Simulation summary

| Compound | Case | Theory | Remark | O 1s binding energy shift without final-state effects, relative to the O average in the defect-free film [eV] | Initial-state O 1s core-level binding energy shift relative to the same atom in the defect-free structure [eV] |
|---|---|---|---|---|---|
| amorphous In-Ga-Zn oxide (In:Ga:Zn = 1:1:4) | O atom (bonded to 1 In and 3 Zn; 2.73 Å from the defect) at an O vacancy holding one H (charge -1; as H on metal; the missing O was bonded to 1 In and 3 Zn; nearest metals Zn at 1.7 Å, Zn at 1.9 Å, Zn at 2.0 Å, In at 2.4 Å and Zn at 3.6 Å) | r²SCAN | not checked against measurements; a learned potential made the glass; it may ionize in a larger cell; metals trap two of the electrons, and in HSE06 such forms are almost never as stable as charge +1; includes a lasting rearrangement of the glass; without the cell's charged background, about 0.2 eV higher per unit of positive charge; with the core hole its sign may differ | -0.04 | 0.24 |
| amorphous phase of In-Ga-Zn-O with 1:3:6 cation stoichiometry | O atom (bonded to 1 In, 1 Ga and 1 Zn; 3.22 Å from the defect) at interstitial H (charge -1; as H on metal; nearest metals Zn at 1.6 Å, Zn at 1.7 Å, Zn at 2.9 Å, Zn at 3.1 Å and Zn at 3.2 Å) | r²SCAN | not checked against measurements; a learned potential made the glass; usually not the lowest form at this charge; includes a lasting rearrangement of the glass; without the cell's charged background, about 0.2 eV higher per unit of positive charge; with the core hole its sign may differ | -0.23 | -0.27 |
| amorphous In-Zn-O with In:Zn = 1:1 | O atom (bonded to 1 In and 3 Zn; 2.88 Å from the defect) at an O vacancy holding two H (charge 0; as two H on metals; the missing O was bonded to 3 In; nearest metals In at 1.9 Å, In at 2.3 Å, In at 2.4 Å, Zn at 3.2 Å and Zn at 3.3 Å) | r²SCAN | not checked against measurements; a learned potential made the glass; includes a lasting rearrangement of the glass; with the core hole its sign may differ | 0.19 | -0.10 |
| amorphous Ga-Zn-O with Ga:Zn = 2:1 | O atom (bonded to 1 Ga and 3 Zn; 3.38 Å from the defect) at an O vacancy (charge 0; the missing O was bonded to 2 Ga and 2 Zn; nearest metals Zn at 2.1 Å, Ga at 2.2 Å, Ga at 2.2 Å, Zn at 2.3 Å and Ga at 3.5 Å) | r²SCAN | not checked against measurements; a learned potential made the glass; with the core hole its sign may differ | 0.01 | -0.12 |
| amorphous Ga-Zn-O with Ga:Zn = 5:1 | O atom (bonded to 2 Ga; 3.69 Å from the defect) at an O vacancy holding one H (charge +1; as H on metal; the missing O was bonded to 3 Ga; nearest metals Ga at 1.8 Å, Ga at 2.3 Å, Ga at 3.1 Å, Zn at 3.1 Å and Ga at 3.5 Å) | r²SCAN | not checked against measurements; a learned potential made the glass; without the cell's charged background, about 0.2 eV higher per unit of positive charge; with the core hole its sign may differ | -0.71 | 0.08 |
| amorphous phase of In-Ga-Zn-O with 1:2:1 cation stoichiometry | O atom (bonded to 2 In and 2 Ga; 3.17 Å from the defect) at interstitial H (charge -1; as H on metal; nearest metals Ga at 1.7 Å, In at 2.1 Å, Zn at 3.5 Å, Ga at 3.6 Å and Ga at 3.8 Å) | r²SCAN | not checked against measurements; a learned potential made the glass; usually not the lowest form at this charge; includes a lasting rearrangement of the glass; without the cell's charged background, about 0.2 eV higher per unit of positive charge; with the core hole its sign may differ | 0.33 | 0.03 |
| Ga2O3 with an amorphous structure | O atom (bonded to 3 Ga; 3.54 Å from the defect) at interstitial H (charge +1; as a hydroxyl; nearest metals Ga at 2.4 Å, Ga at 2.4 Å, Ga at 2.8 Å, Ga at 3.0 Å and Ga at 3.3 Å) | r²SCAN | not checked against measurements; a learned potential made the glass; without the cell's charged background, about 0.2 eV higher per unit of positive charge; with the core hole its sign may differ | 0.30 | 0.09 |
| amorphous In-Ga oxide (In:Ga = 1:1) | O atom (neighbours Ga at 1.89 Å (which has 4 O), Ga at 1.93 Å (4 O), Ga at 1.97 Å (5 O); 2.45 Å from the defect) at an O vacancy holding two H (charge 0; as two H on metals; the missing O was bonded to 3 Ga; nearest metals Ga at 1.6 Å, Ga at 2.1 Å, Ga at 2.4 Å, In at 3.3 Å and Ga at 3.4 Å) | r²SCAN | not checked against measurements; a learned potential made the glass; includes a lasting rearrangement of the glass; with the core hole its sign may differ | 0.93 | 0.58 |